Relaxed structures from a DFT study of interstitial H near the interface of SiO2 on Si(001) (model 3)

They can include metastable forms and reference structures, such as a clean host or a free molecule. Learned potentials proposed many of the starting structures, and made any amorphous part.

A periodic cell (H7O69Si133, charge -1), relaxed in r2SCAN:
209
Lattice="10.8886 0 0 0 10.8886 0 0.5359 0.1607 30.0152" pbc="T T T"
O 2.815 8.206 0.139
O 8.319 2.72 0.23
Si 4.412 4.115 0.624
Si 1.662 7.114 0.599
Si 3.931 9.328 0.626
Si 1.296 1.296 0.703
Si 9.152 9.113 0.747
Si 7.255 1.573 0.765
Si 9.432 3.788 0.825
Si 7.462 7.394 0.765
Si 2.831 5.424 1.834
Si 5.585 8.227 1.936
Si 2.837 0.05 1.968
Si 8.332 5.534 1.965
Si 0.105 8.223 1.969
Si 5.688 2.785 2.051
Si 8.312 10.863 2.093
Si 0.05 2.63 2.16
Si 4.239 1.403 3.322
Si 1.498 4.102 3.305
Si 4.231 6.779 3.256
Si 1.468 9.586 3.349
Si 6.995 4.18 3.397
Si 9.726 6.806 3.373
Si 6.851 9.584 3.402
Si 9.643 1.286 3.517
Si 2.869 8.174 4.635
Si 2.871 2.763 4.679
Si 0.18 5.452 4.728
Si 5.571 5.49 4.719
Si 8.294 8.188 4.684
Si 5.548 0.063 4.76
Si 8.309 2.76 4.761
Si 0.163 10.872 4.818
Si 1.53 1.406 6.086
Si 6.93 1.413 6.11
Si 4.221 4.115 6.07
Si 9.702 4.1 6.098
Si 1.534 6.835 6.062
Si 6.947 6.846 6.077
Si 4.194 9.541 6.062
Si 9.644 9.518 6.104
Si 2.878 5.479 7.444
Si 8.32 5.472 7.426
Si 0.147 8.172 7.431
Si 5.583 8.212 7.435
Si 2.87 10.921 7.439
Si 0.167 2.744 7.462
Si 5.578 2.772 7.452
Si 8.304 10.92 7.45
Si 4.237 1.396 8.803
Si 9.678 1.385 8.815
Si 1.528 4.109 8.815
Si 6.964 4.12 8.801
Si 4.238 6.845 8.811
Si 9.685 6.817 8.797
Si 1.49 9.565 8.78
Si 6.935 9.571 8.816
Si 2.861 8.231 10.141
Si 8.313 8.184 10.139
Si 5.595 0.068 10.181
Si 2.898 2.753 10.178
Si 8.316 2.754 10.17
Si 5.618 5.484 10.161
Si 11.043 5.461 10.159
Si 11.037 10.905 10.17
Si 1.531 1.376 11.517
Si 4.285 4.117 11.533
Si 9.682 4.112 11.53
Si 1.521 6.841 11.488
Si 6.974 6.835 11.537
Si 9.656 9.534 11.511
Si 4.207 9.608 11.515
Si 6.957 1.418 11.568
Si 11.076 2.756 12.843
Si 2.933 5.525 12.83
Si 10.99 8.132 12.848
Si 5.597 8.252 12.819
Si 8.322 5.459 12.922
Si 2.871 10.942 12.942
Si 8.316 10.897 12.883
Si 5.614 2.784 12.971
Si 1.597 4.14 14.123
Si 9.725 1.365 14.185
Si 4.293 6.911 14.203
Si 1.456 9.476 14.171
Si 4.2 1.478 14.332
Si 9.664 6.809 14.308
Si 6.903 9.568 14.252
Si 7.001 4.146 14.374
Si 11.105 5.397 15.534
Si 8.46 2.717 15.621
Si 2.817 2.864 15.633
Si 2.841 8.188 15.55
Si 8.226 8.164 15.627
Si 10.982 10.768 15.551
Si 5.577 10.966 15.646
Si 5.667 5.663 15.655
O 1.199 0.578 16.523
Si 10.288 3.623 16.813
Si 4.058 4.459 16.79
Si 7.272 1.157 16.935
Si 1.77 6.542 16.863
Si 4.059 9.654 16.896
Si 9.363 9.724 16.897
Si 6.871 7.055 17.219
Si 1.103 1.997 17.37
O 2.939 5.522 17.399
O 8.281 10.845 17.43
H 3.195 10.553 17.701
O 4.965 3.902 18.034
H 9.863 4.099 18.147
O 1.032 7.166 18.182
O 9.934 8.945 18.23
O 6.725 1.929 18.275
O 2.385 2.278 18.379
Si 5.406 8.506 18.37
O 10.846 1.378 18.513
Si 6.227 3.354 18.855
O 7.484 4.394 18.91
O 9.511 6.384 18.941
Si 10.568 7.622 18.924
Si 7.933 5.961 19.089
H 2.298 2.118 19.323
O 6.016 9.751 19.296
O 4.743 7.479 19.494
Si 10.701 1.232 20.085
O 5.677 3.141 20.355
O 10.979 8.062 20.432
O 9.136 1.143 20.549
O 0.529 10.743 20.623
O 4.617 0.75 20.736
O 7.655 6.29 20.683
Si 5.585 10.343 20.744
O 0.524 2.511 20.784
O 3.113 2.824 21.121
Si 4.495 7.614 21.089
Si 4.63 2.293 21.232
Si 10.841 9.404 21.321
O 1.492 4.885 21.448
O 2.974 7.165 21.407
O 4.783 9.156 21.52
O 6.919 10.807 21.518
O 9.258 9.633 21.624
Si 8.492 0.17 21.672
Si 1.638 3.265 21.656
O 5.464 6.662 21.968
Si 6.961 6.083 22.131
Si 2.264 6.023 22.297
O 6.934 4.523 22.6
O 0.735 9.178 22.719
O 5.175 2.474 22.753
O 8.739 0.858 23.111
O 3.417 5.216 23.104
O 1.381 2.812 23.183
O 7.681 6.921 23.328
O 1.308 6.705 23.404
Si 6.168 3.465 23.566
H 1.87 3.243 23.892
Si 0.626 8.084 23.897
O 9.981 7.765 24.219
O 7.191 2.545 24.416
Si 8.062 1.186 24.525
O 5.303 4.325 24.637
Si 3.892 5.098 24.63
Si 8.553 7.205 24.658
O 7.132 10.806 24.966
O 1.323 8.649 25.227
O 2.723 4.201 25.32
O 4.035 6.554 25.306
O 8.733 5.812 25.488
O 9.279 1.439 25.563
O 7.905 8.338 25.635
O 5.394 8.827 25.742
H 2.831 10.585 25.843
Si 6.85 9.534 25.933
O 0.743 2.688 26.191
Si 4.499 7.643 26.413
Si 2.111 9.434 26.397
Si 2.029 3.562 26.63
Si 10.133 2.243 26.665
O 9.341 3.626 26.995
Si 8.968 5.208 26.972
O 3.184 8.367 27.027
O 3.126 2.613 27.338
O 5.307 4.141 27.406
O 6.925 10.138 27.444
O 5.351 6.822 27.533
O 1.063 9.974 27.512
O 1.64 4.785 27.602
O 5.39 1.436 27.721
O 10.19 6.043 27.67
O 7.596 5.406 27.799
O 10.332 1.205 27.901
Si 4.585 2.809 28.004
Si 6.014 5.448 28.086
Si 6.156 0.22 28.49
Si 0.575 5.542 28.551
Si 11.022 10.775 28.566
O 9.924 9.748 29.183
O 1.367 6.743 29.286
H 7.716 7.318 29.345
O 5.083 10.203 29.297
O 7.216 0.923 29.48
O 4.439 3.103 29.592
O 10.896 4.463 29.6
H 2.357 2.405 29.733
O 5.776 5.353 29.693
O 0.991 0.338 29.856

A periodic cell (H7O69Si133, net moment 1 μB), relaxed in HSE06:
209
Lattice="10.8886 0 0 0 10.8886 0 0.5359 0.1607 30.0152" pbc="T T T"
O 2.823 8.186 0.177
O 8.32 2.713 0.266
Si 4.406 4.106 0.649
Si 1.668 7.096 0.623
Si 1.297 1.272 0.724
Si 3.931 9.31 0.663
Si 7.255 1.566 0.785
Si 9.437 3.779 0.848
Si 7.47 7.383 0.802
Si 9.158 9.104 0.773
Si 2.839 5.419 1.865
Si 2.832 0.029 1.995
Si 8.338 5.522 1.992
Si 0.109 8.209 1.985
Si 5.592 8.215 1.963
Si 5.687 2.773 2.067
Si 8.316 10.855 2.109
Si 0.061 2.62 2.174
Si 4.242 1.388 3.334
Si 1.506 4.092 3.321
Si 4.24 6.769 3.278
Si 6.996 4.168 3.41
Si 9.735 6.795 3.387
Si 1.468 9.569 3.369
Si 6.859 9.576 3.416
Si 9.651 1.277 3.526
Si 2.878 8.164 4.647
Si 2.882 2.753 4.685
Si 0.191 5.443 4.737
Si 5.581 5.481 4.731
Si 8.304 8.181 4.687
Si 5.556 0.055 4.767
Si 8.317 2.752 4.763
Si 0.169 10.865 4.827
Si 1.541 1.4 6.086
Si 6.942 1.405 6.108
Si 4.231 4.105 6.072
Si 9.71 4.093 6.096
Si 1.545 6.825 6.066
Si 6.959 6.84 6.078
Si 4.205 9.533 6.063
Si 9.653 9.509 6.106
Si 5.592 2.766 7.444
Si 2.892 5.473 7.44
Si 8.334 5.468 7.419
Si 0.159 8.164 7.425
Si 5.598 8.207 7.43
Si 2.881 10.914 7.431
Si 8.317 10.915 7.442
Si 0.184 2.746 7.454
Si 4.247 1.391 8.785
Si 9.701 1.38 8.794
Si 1.538 4.114 8.81
Si 6.976 4.117 8.784
Si 4.254 6.838 8.798
Si 9.698 6.812 8.788
Si 1.505 9.556 8.767
Si 6.952 9.567 8.804
Si 8.345 2.758 10.133
Si 5.634 5.481 10.144
Si 2.879 8.224 10.123
Si 8.329 8.181 10.123
Si 11.052 10.897 10.147
Si 5.609 0.066 10.155
Si 2.913 2.752 10.152
Si 11.063 5.475 10.156
Si 1.552 1.369 11.479
Si 6.988 1.421 11.511
Si 4.292 4.118 11.505
Si 9.694 4.119 11.503
Si 6.989 6.834 11.515
Si 1.536 6.863 11.49
Si 9.674 9.531 11.489
Si 4.235 9.591 11.485
Si 11.074 2.731 12.79
Si 2.95 5.524 12.811
Si 5.612 8.237 12.804
Si 8.306 10.882 12.832
Si 5.667 2.804 12.901
Si 8.345 5.473 12.895
Si 11.017 8.172 12.857
Si 2.893 10.926 12.888
Si 9.703 1.357 14.112
Si 1.57 4.13 14.066
Si 4.318 1.405 14.209
Si 4.304 6.904 14.193
Si 1.494 9.522 14.191
Si 6.931 9.548 14.228
Si 7.004 4.174 14.332
Si 9.686 6.824 14.284
Si 3.108 2.993 15.352
Si 8.434 2.711 15.531
Si 11.135 5.41 15.497
Si 2.864 8.19 15.537
Si 11.017 10.881 15.515
Si 8.279 8.196 15.619
Si 5.616 10.935 15.625
Si 5.717 5.706 15.654
O 1.136 0.974 16.388
Si 10.159 3.722 16.76
Si 4.116 4.505 16.795
Si 1.785 6.547 16.846
Si 7.296 1.165 16.892
Si 4.061 9.672 16.875
Si 9.432 9.77 16.878
Si 6.892 7.121 17.225
O 2.951 5.516 17.362
O 8.328 10.877 17.387
Si 0.757 2.085 17.516
H 3.145 10.605 17.584
O 4.939 3.862 18.04
H 9.68 4.223 18.058
O 6.771 1.97 18.213
O 2.154 2.609 18.151
O 1.028 7.143 18.161
O 9.99 8.969 18.197
Si 5.388 8.54 18.386
O 10.753 1.286 18.622
Si 6.244 3.362 18.837
O 7.451 4.45 18.886
O 9.5 6.427 18.942
Si 10.584 7.639 18.913
H 2.356 2.636 19.091
Si 7.924 6.006 19.109
O 6.007 9.763 19.317
O 4.716 7.5 19.482
Si 10.674 1.21 20.221
O 5.713 3.1 20.329
O 11.009 8.08 20.41
O 4.612 0.745 20.74
O 9.119 1.137 20.675
O 7.668 6.289 20.705
O 0.525 10.741 20.719
O 0.52 2.524 20.794
Si 5.566 10.332 20.773
O 3.114 2.848 20.948
Si 4.473 7.61 21.085
Si 4.621 2.297 21.191
O 2.965 7.131 21.405
Si 10.832 9.372 21.359
O 1.495 4.856 21.504
O 4.738 9.152 21.518
Si 1.684 3.242 21.643
O 9.241 9.58 21.612
O 6.898 10.765 21.563
Si 8.47 10.994 21.746
O 5.468 6.676 21.942
Si 6.952 6.084 22.147
Si 2.272 6.009 22.334
O 6.892 4.523 22.595
O 5.097 2.516 22.72
O 0.71 9.135 22.751
O 1.557 2.687 23.143
O 3.436 5.219 23.129
O 8.74 0.726 23.2
O 1.317 6.69 23.433
O 7.66 6.902 23.357
Si 6.13 3.455 23.551
H 1.97 3.151 23.876
Si 0.609 8.05 23.938
O 9.966 7.715 24.231
O 7.16 2.501 24.338
Si 8.025 1.156 24.567
O 5.287 4.284 24.657
Si 3.885 5.071 24.663
Si 8.532 7.193 24.69
O 7.07 10.812 25.032
O 2.7 4.172 25.319
O 4.035 6.516 25.347
O 1.288 8.628 25.264
O 8.707 5.812 25.532
O 9.225 1.463 25.6
O 7.897 8.352 25.638
O 5.382 8.791 25.78
H 2.817 10.553 25.848
Si 6.822 9.519 25.976
O 0.723 2.671 26.203
Si 2.096 9.413 26.422
Si 4.484 7.613 26.45
Si 2.008 3.547 26.64
Si 10.114 2.239 26.693
O 9.342 3.629 27.028
Si 8.959 5.207 27.012
O 3.164 8.339 27.042
O 3.115 2.618 27.355
O 5.312 4.122 27.438
O 1.061 9.966 27.538
O 6.897 10.116 27.488
O 1.612 4.774 27.6
O 5.334 6.798 27.57
O 10.18 6.04 27.707
O 5.366 1.424 27.766
O 7.589 5.4 27.836
O 10.322 1.184 27.91
Si 4.569 2.803 28.034
Si 6.008 5.43 28.12
Si 6.142 0.213 28.528
Si 0.571 5.53 28.572
Si 11.014 10.763 28.587
O 9.925 9.733 29.209
O 1.383 6.712 29.313
O 5.081 10.201 29.349
H 7.725 7.299 29.386
O 7.21 0.921 29.503
O 4.411 3.112 29.615
O 10.896 4.456 29.626
O 5.773 5.339 29.724
H 2.38 2.365 29.754
O 0.971 0.334 29.879

A periodic cell (H13O138Si266, charge +1), relaxed in HSE06:
417
Lattice="10.8886 10.8886 0 -10.8886 10.8886 0 0.5359 0.1607 30.0152" pbc="T T T"
O -8.067 8.183 0.18
O 2.822 8.182 0.176
O -2.563 2.702 0.274
O -2.568 13.592 0.271
Si 1.669 7.092 0.624
Si -6.947 9.302 0.649
Si 3.936 9.306 0.649
Si -6.481 15 0.64
Si 4.409 14.999 0.639
Si 1.666 17.981 0.623
Si -9.592 12.157 0.73
Si 1.296 12.155 0.716
Si -3.422 7.372 0.801
Si -1.734 9.102 0.766
Si -3.635 12.447 0.788
Si 7.255 12.446 0.786
Si -3.425 18.259 0.794
Si -1.736 19.986 0.761
Si -1.446 3.768 0.852
Si -1.452 14.658 0.851
Si 2.838 5.415 1.87
Si 2.834 16.299 1.864
Si -2.556 5.51 1.995
Si -5.3 8.201 1.966
Si 0.1 8.205 1.986
Si 5.587 8.204 1.959
Si -8.053 10.908 1.991
Si 2.829 10.909 1.987
Si -2.56 16.4 1.992
Si 0.096 19.09 1.984
Si -2.577 10.844 2.115
Si 8.31 10.84 2.109
Si -5.211 13.654 2.065
Si 5.677 13.651 2.062
Si 0.063 2.613 2.186
Si 0.06 13.497 2.175
Si 1.502 4.085 3.329
Si -6.659 6.756 3.277
Si 4.234 6.764 3.279
Si -6.655 12.27 3.336
Si 4.23 12.265 3.329
Si 1.497 14.967 3.321
Si -3.908 4.156 3.406
Si -1.162 6.786 3.388
Si -9.429 9.559 3.36
Si -4.037 9.565 3.419
Si 1.463 9.566 3.364
Si 6.849 9.563 3.415
Si -3.907 15.05 3.409
Si -1.166 17.672 3.386
Si -1.241 12.159 3.528
Si 9.642 12.153 3.523
Si -8.03 8.146 4.645
Si 2.865 8.156 4.65
Si 0.177 5.432 4.743
Si -5.326 5.462 4.733
Si -2.596 8.166 4.696
Si -8.023 13.626 4.7
Si 2.861 13.616 4.691
Si 0.173 16.314 4.737
Si -5.32 16.362 4.736
Si -2.603 19.052 4.693
Si -2.592 2.733 4.76
Si -5.346 10.931 4.77
Si 0.16 10.854 4.83
Si 5.538 10.928 4.766
Si -2.586 13.63 4.763
Si 0.149 21.732 4.822
Si -1.201 4.075 6.091
Si -3.95 6.82 6.077
Si 1.532 6.816 6.067
Si -6.704 9.515 6.056
Si -1.243 9.499 6.109
Si 4.188 9.522 6.07
Si -9.38 12.263 6.088
Si -3.96 12.283 6.108
Si 1.52 12.27 6.109
Si 6.918 12.277 6.106
Si -6.669 14.986 6.077
Si -1.197 14.968 6.103
Si 4.209 14.967 6.069
Si -3.948 17.716 6.091
Si 1.525 17.692 6.064
Si -1.256 20.38 6.109
Si -2.582 5.44 7.421
Si 2.876 5.464 7.446
Si -5.322 8.182 7.428
Si 0.147 8.152 7.433
Si 5.573 8.194 7.446
Si -8.042 10.88 7.429
Si -2.585 10.904 7.444
Si 8.284 10.893 7.446
Si -5.311 13.643 7.449
Si 5.561 13.626 7.45
Si -2.575 16.338 7.435
Si 2.861 16.325 7.437
Si 0.131 19.024 7.427
Si 0.143 2.717 7.456
Si 2.86 10.887 7.457
Si 0.151 13.619 7.477
Si 1.509 4.09 8.786
Si -1.214 6.793 8.773
Si 4.23 6.828 8.82
Si -3.959 9.548 8.782
Si 1.487 9.527 8.802
Si 6.922 9.555 8.824
Si 9.647 12.25 8.806
Si -6.676 12.26 8.758
Si -1.222 12.255 8.824
Si 4.224 12.257 8.808
Si -3.932 14.988 8.805
Si 1.506 14.987 8.831
Si 6.936 14.981 8.786
Si -1.213 17.682 8.807
Si 4.226 17.681 8.785
Si 1.476 20.403 8.773
Si 0.146 5.442 10.132
Si -2.591 8.156 10.103
Si -5.322 10.931 10.118
Si -8.007 13.62 10.129
Si 2.835 19.03 10.119
Si -2.588 19.052 10.138
Si 0.122 21.757 10.137
Si 2.857 8.193 10.181
Si 0.14 10.882 10.171
Si 5.574 10.929 10.199
Si -2.584 13.63 10.183
Si 2.877 13.615 10.171
Si 8.27 13.616 10.16
Si 0.139 16.344 10.196
Si 5.598 16.338 10.156
Si -5.277 16.356 10.164
Si -6.67 9.516 11.405
Si -9.375 12.238 11.442
Si -1.253 4.116 11.469
Si -3.924 6.815 11.5
Si 1.503 6.783 11.507
Si -1.257 9.501 11.473
Si 9.644 9.517 11.503
Si 1.527 12.24 11.515
Si -3.993 12.282 11.514
Si -6.638 14.978 11.496
Si 4.247 14.981 11.523
Si -3.92 17.71 11.537
Si 4.203 9.58 11.551
Si 6.916 12.298 11.585
Si -1.219 14.988 11.558
Si 1.507 17.706 11.558
Si 0.132 2.728 12.732
Si 0.08 8.108 12.82
Si -5.309 8.212 12.784
Si -8.023 10.837 12.763
Si -2.667 10.841 12.793
Si 0.175 13.598 12.847
Si -2.575 5.463 12.889
Si 2.927 5.456 12.858
Si 5.601 8.214 12.851
Si 8.285 10.864 12.867
Si -5.312 13.667 12.93
Si 2.913 16.339 12.888
Si -2.578 16.358 12.938
Si 0.088 19.059 12.897
Si 2.852 10.923 12.96
Si 5.555 13.672 12.985
Si -1.281 12.201 14.045
Si 1.476 4.075 14.087
Si 1.432 9.44 14.146
Si -6.653 12.132 14.139
Si 9.686 12.28 14.105
Si 4.281 6.865 14.222
Si -4.004 9.516 14.223
Si 1.565 14.939 14.215
Si 4.284 17.782 14.185
Si 1.505 20.432 14.178
Si -1.244 6.816 14.29
Si 6.925 9.538 14.273
Si -3.944 15.04 14.343
Si 6.95 15.078 14.313
Si -1.216 17.705 14.335
Si 4.202 12.303 14.386
Si 2.663 2.47 15.323
Si -0.018 10.763 15.393
Si 0.233 0.137 15.489
Si 0.21 5.415 15.523
Si 2.832 8.172 15.529
Si -2.499 13.57 15.49
Si 8.357 13.602 15.501
Si 2.841 19.072 15.52
Si -2.647 8.198 15.638
Si -5.318 10.894 15.631
Si 0.223 16.284 15.568
Si 5.677 5.668 15.705
Si -5.131 5.776 15.65
Si 8.332 8.251 15.673
Si 5.599 10.911 15.676
Si 3.031 13.862 15.76
O 1.045 11.781 16.11
O 1.396 1.45 16.186
O -7.37 14.052 16.519
Si -0.889 3.785 16.755
Si -0.786 14.552 16.755
Si 1.757 6.571 16.865
Si -6.868 9.638 16.885
Si 4.028 9.634 16.89
Si -1.534 9.791 16.895
Si 9.524 9.876 16.934
Si -3.658 12.087 16.865
Si 7.276 12.07 16.91
Si 4.208 15.524 16.854
Si 1.786 17.459 16.871
Si 4.149 4.573 17.071
Si 0.804 12.912 17.245
O 2.319 13.505 17.249
Si -3.996 7.143 17.264
Si 6.916 7.12 17.252
O 2.896 5.54 17.447
O -2.606 10.938 17.4
O 8.4 10.972 17.401
O 3.012 16.515 17.403
Si 0.703 2.311 17.547
H -7.808 10.582 17.558
H 3.107 10.569 17.592
H -1.317 4.274 18.07
O 0.994 7.232 18.134
O -4.231 12.978 18.106
O 5.005 14.904 18.127
H -1.217 14.955 18.104
H 1.841 2.941 18.221
O -0.955 9.03 18.227
O 6.769 12.924 18.2
O 1.063 18.108 18.175
O -0.832 19.946 18.242
Si -5.521 8.547 18.408
Si 5.388 8.534 18.394
O -5.887 15.071 18.38
O 0.071 1.172 18.517
O 0.276 12.139 18.561
O -3.372 4.482 18.945
Si -0.315 7.716 18.936
Si -4.571 14.317 18.943
Si 6.288 14.307 18.888
O -1.35 17.379 18.931
Si -0.263 18.586 18.946
O -1.373 6.483 18.972
O -3.309 15.339 18.962
Si -2.94 6.047 19.162
Si -2.907 16.918 19.151
O -4.915 9.816 19.268
O 5.999 9.8 19.264
O -6.143 7.522 19.534
O 4.756 7.505 19.513
Si -0.049 1.186 20.148
Si 0.007 12.135 20.151
O 0.164 8.157 20.411
O -4.98 13.886 20.424
O 5.802 13.992 20.375
O 0.156 18.989 20.449
O -1.579 12.058 20.517
O 0.684 2.537 20.616
O 9.279 12.048 20.585
Si 5.63 10.37 20.745
O -10.229 10.732 20.706
O 0.693 10.788 20.748
O 0.637 13.498 20.703
O -3.164 17.215 20.739
O -3.185 6.333 20.75
Si -5.239 10.367 20.764
O -6.247 11.624 20.818
O 4.659 11.655 20.761
O -7.616 13.816 20.975
O 3.228 13.812 21.036
Si -6.341 7.639 21.146
Si 4.538 7.636 21.121
Si 4.694 13.203 21.238
Si -6.166 13.18 21.257
O 1.581 4.895 21.405
O 3.021 7.194 21.445
Si 0.053 9.443 21.386
O 7.008 10.826 21.429
O -3.852 10.861 21.393
O 1.581 15.838 21.428
Si 0.029 20.292 21.395
Si 1.791 3.279 21.537
O 4.861 9.174 21.528
O 3.023 18.132 21.487
O -5.959 9.158 21.57
O -1.526 9.703 21.646
O 9.337 9.665 21.644
Si -2.296 11.123 21.644
Si 1.763 14.221 21.596
Si 8.562 11.081 21.687
O -5.394 6.638 21.972
O 5.514 6.676 21.965
Si -3.896 6.09 22.193
Si -3.885 16.992 22.183
Si 2.312 6.026 22.308
Si 2.315 16.954 22.338
O -3.919 4.529 22.639
O -3.938 15.433 22.635
O 0.8 9.148 22.775
O -5.71 13.397 22.792
O 5.207 13.38 22.762
O 0.779 20.053 22.79
O 1.536 2.719 23.023
O 3.457 5.226 23.12
O -2.144 11.828 23.077
O 8.739 11.766 23.123
O 1.503 13.701 23.097
O 3.455 16.134 23.137
O 1.316 6.668 23.394
O -3.212 6.934 23.391
O 1.328 17.589 23.438
O -3.182 17.828 23.376
Si -4.704 14.376 23.608
Si 6.19 14.36 23.6
H 1.945 3.141 23.783
H 1.945 14.115 23.842
Si 0.651 8.036 23.935
Si 0.653 18.954 23.968
O -0.89 7.731 24.211
O -0.884 18.643 24.258
O -3.687 13.442 24.439
O 7.2 13.427 24.441
Si -2.804 12.09 24.519
Si 8.068 12.07 24.551
Si 3.898 5.097 24.658
Si -2.312 7.21 24.708
O -5.572 15.228 24.673
O 5.316 15.21 24.662
Si 3.911 15.992 24.667
Si -2.311 18.099 24.713
O -3.71 10.803 24.947
O 7.147 10.796 24.976
O 2.721 4.188 25.311
O 4.03 6.549 25.334
O 1.331 8.567 25.281
O 2.731 15.095 25.33
O 4.064 17.442 25.342
O 1.343 19.509 25.296
O -2.143 5.821 25.536
O -1.579 12.332 25.541
O -2.146 16.703 25.529
O 9.29 12.317 25.574
O -2.926 8.369 25.667
O 7.937 8.354 25.673
O -5.442 8.811 25.746
O 5.422 8.8 25.753
H 2.796 10.555 25.827
Si -4.004 9.549 25.94
H -8.06 10.588 25.858
Si 6.861 9.532 25.956
O 0.751 2.669 26.174
O 0.757 13.567 26.185
Si -6.345 7.645 26.437
Si 4.518 7.631 26.436
Si -8.747 9.431 26.442
Si 2.114 9.402 26.423
Si 2.026 3.551 26.622
Si 2.033 14.446 26.634
Si -0.739 2.228 26.674
Si -0.736 13.119 26.662
O -1.523 3.613 27.006
Si -1.908 5.192 27.009
O -1.529 14.497 27.003
Si -1.912 16.076 27.004
O -7.647 8.385 27.053
O 3.217 8.371 27.054
O -7.765 13.503 27.341
O 3.132 13.504 27.343
O -3.964 10.172 27.441
O -5.573 15.01 27.436
O 5.316 15.023 27.434
O 5.369 6.799 27.545
O 1.07 9.94 27.539
O 6.911 10.148 27.459
O 1.621 4.762 27.6
O -5.5 6.816 27.553
O 1.629 15.653 27.615
O 1.103 20.849 27.567
O -0.697 6.026 27.718
O -0.698 16.91 27.71
O -3.279 5.372 27.835
O -5.527 12.315 27.777
O 5.377 12.322 27.767
O -3.285 16.262 27.827
O -0.531 1.183 27.901
O -0.544 12.063 27.883
Si -6.32 13.696 28.032
Si 4.579 13.7 28.027
Si -4.865 16.315 28.108
Si 6.028 16.323 28.112
Si -4.735 11.104 28.516
Si 6.15 11.106 28.518
Si 0.583 5.515 28.576
Si 0.133 10.753 28.574
Si 11.03 10.759 28.591
Si 0.58 16.408 28.577
O -0.964 9.735 29.206
O 9.93 9.73 29.201
O 1.395 6.699 29.316
O -5.777 10.172 29.332
O 5.095 10.192 29.337
O 1.387 17.597 29.314
H -3.172 7.285 29.386
H -3.175 18.17 29.38
O -3.676 11.805 29.506
O 7.216 11.804 29.503
O 0.02 4.445 29.636
O -6.492 14.011 29.612
O 4.41 14.008 29.608
O 0.014 15.341 29.638
O -5.111 16.229 29.714
O 5.778 16.233 29.717
H 2.376 2.358 29.755
H 2.384 13.254 29.756
O -9.93 11.217 29.904
O 0.974 11.218 29.869
